Calculated properties

gray tin (Sn), +0.8% [001] uniaxial strain by PET-OMAD-S (machine-learned potential) → elastic strain energy 0.262 meV per atom, σ_uniaxial (tensile > 0) 0.304 GPa